Hf3S4SeTe (Cm) / LDA (remark: doubtful: it includes the strain energy of another functional's geometry) / energy of formation -1.47 eV per atom
Mg3Au2InGe3 (Cm) / MACE-MPA-0 (machine-learned potential) / energy of formation -0.21 eV per atom
BeCu2I4 (I-42m) / r²SCAN / energy of formation -0.53 eV per atom
α-Zn3V2O8 / LAK (remark: doubtful: it includes the strain energy of another functional's geometry) / energy of formation -2.26 eV per atom
CaZn4Al2 (I4/mmm) / optB88-vdW (remark: doubtful: it includes the strain energy of another functional's geometry) / energy of formation -0.17 eV per atom
Cu2Ta3NbSb6 (Fmm2) / r²SCAN / energy of formation -0.10 eV per atom
NbW2S4Te2 (Cm), 2D form, 1 monolayer / BEEF-vdW (remark: doubtful: it includes the strain energy of another functional's geometry) / energy of formation -0.59 eV per atom
MgCu2SnSe4 (Pmn21) / optB88-vdW (remark: doubtful: it includes the strain energy of another functional's geometry) / energy of formation -0.49 eV per atom
LiSrBi (Pnma) / PBEsol / energy of formation -0.88 eV per atom
RuIr (I41/amd) / r²SCAN / energy of formation -0.02 eV per atom
Hf3S4Se2 (P31m), 2D form, 1 monolayer / r2SCAN+D3(BJ) / energy of formation -1.70 eV per atom
VSnPt2Se8 (C2/m) / r2SCAN+rVV10 (remark: doubtful: it includes the strain energy of another functional's geometry) / energy of formation -0.48 eV per atom
ScHfP2 (R-3m) / PBEsol / energy of formation -1.48 eV per atom
BaSr2Zn4 (Immm) / HSE06 (remark: doubtful: it includes the strain energy of another functional's geometry) / energy of formation -0.16 eV per atom
MoCo2Al (P4/mmm) / LDA (remark: doubtful: it includes the strain energy of another functional's geometry) / energy of formation -0.30 eV per atom
Na2TiF6 (P-31m) / HSE06 / energy of formation -3.35 eV per atom
SrIr2Ge2 (I4/mmm) / rVV10 (remark: doubtful: it includes the strain energy of another functional's geometry) / energy of formation -0.60 eV per atom
Y5NiAu4 (P4/mmm) / r2SCAN+rVV10 (remark: doubtful: it includes the strain energy of another functional's geometry) / energy of formation -0.79 eV per atom
RbNbI4Cl2 (P-1) / AM05 (remark: doubtful: it includes the strain energy of another functional's geometry) / energy of formation -0.99 eV per atom
Fe2Al (P-3m1) / HSE06 (remark: doubtful: it includes the strain energy of another functional's geometry) / energy of formation -0.15 eV per atom
CoIn2 (I4/mcm) / PBEsol / energy of formation -0.01 eV per atom
ScBi2S4Cl (C2/m) / r²SCAN / energy of formation -1.14 eV per atom
BaGa3Al (I4mm) / r²SCAN / energy of formation -0.46 eV per atom
Rb2PdF3Br (Amm2) / r²SCAN / energy of formation -2.15 eV per atom
Hf3Rh2CuGaAl2 (Amm2) / HSE06 (remark: doubtful: it includes the strain energy of another functional's geometry) / energy of formation -0.83 eV per atom
MgZr2 (C2/m) / r²SCAN / energy of formation 0.03 eV per atom
CaIr2SiGe (I4mm) / PBEsol / energy of formation -0.80 eV per atom
GdPd2Si (Pnma) / MACE-MPA-0 (machine-learned potential) / energy of formation -0.96 eV per atom
PtZnCo7 (Imm2) / PBEsol / energy of formation -0.02 eV per atom
Zr6AlN (R-3) / r²SCAN / energy of formation -0.61 eV per atom
PtTa2Se6 (C2/m) / optB88-vdW (remark: doubtful: it includes the strain energy of another functional's geometry) / energy of formation -0.68 eV per atom
Hf3GeCN (P-3m1) / HSE06 / energy of formation -1.15 eV per atom